Task: estimate the r2SCAN on HSE06 geometries result for substitutional Cr (Cr_Si) in diamond cubic silicon (charge -1, spin 3/2, about C3v symmetry, nucleus: Si with 4 Si at 2.34 to 2.36 Å, 5.86 Å from the atom with the most spin, mean of 3 alike).
Answer: site spin magnetisation (Voronoi-cell integration) 0.007 electrons